Calculated properties

Task: estimate the PBEsol ΔSCF on r2SCAN+rVV10 geometries result for a surface O atom (bonded to Si, and to Y of the adsorbate; level with the adsorbate-free surface's top heavy atom; one of 2 alike) beside the adsorbed product of the step Y-O-H* + HfCl4 → Y-O-HfCl3* + HCl (earlier: YCp3 binds at O-H and loses Cp as CpH, then H2O replaces the grafted group's Cp with OH, releasing CpH (twice)) on α-cristobalite SiO2(101) surface with 4.9 single silanol groups per nm² (0.61 nm⁻² coverage) (remark: its lab check passed, but had no case like this; one OH had gained or lost an atom beforehand, which the equation doesn't show; the product may have lower forms).
Answer: O 1s XPS peak position on a binding-energy scale zeroed at the adsorbate-free surface's vacuum level and calibrated with one measured line 536.17 eV and E_B(O 1s) − E_B(substrate O 1s) -1.77 eV